Calculated properties

Task: estimate the rev-vdW-DF2 result for the band of the antisymmetric Si-Cl stretch of Cl bonded to Si (mixed with the symmetric Si-N stretch of NH bonded to two Si; 2 modes per cell) at the reacting site after the step N-H* + SiCl4 → N-SiCl3* + HCl on β-Si3N4(0001) with surface densities of 6.0 nm⁻² for NH2 and 6.0 nm⁻² for NH (1.5 nm² cell) (remark: the product may have lower forms).
Answer: average length of the stretching bonds 2.065 Å

Task: estimate the PBEsol result for the band of the O-H stretch of OH bonded to Si (one mode per cell) at the reacting site after the step O-H* + HfCp2Cl2 → O-Hf(C5H5)2Cl* + HCl on α-cristobalite SiO2(101) with 4.9 single silanols per nm² (1.6 nm² cell) (remark: the product may have lower forms).
Answer: average length of the stretching bonds 0.973 Å

Q: What does rev-vdW-DF2 give for the band of the Si-N stretch of NH bonded to Mo and Si (mixed with the Mo-N stretch of NH bonded to Mo and Si; the higher in wavenumber of 2 such; one mode per cell) at the reacting site after the step N-H* + MoO2Cl2 → N-MoO2Cl* + HCl on silicon (100)-(2×1) surface with one NH2 group and one hydrogen atom per dimer and the groups lined up on one side of the row (1.2 nm² cell) (remark: the product may have lower forms)?
A: The average length of the stretching bonds is 1.786 Å.

Q: What does PBEsol give for the band of the Al-O stretch of OH bonded to Al and In (mixed with the symmetric Al-C stretch of CH3 bonded to Al; 2 modes per cell) at the reacting site after the step O-H* + AlMe3 → O-AlMe2* + CH4 on amorphous InGaZnO4 with 6.9 OH per nm² (1.2 nm² cell) (remark: one small patch, and a learned potential made the glass; the product may have lower forms)?
A: The average length of the stretching bonds is 1.865 Å.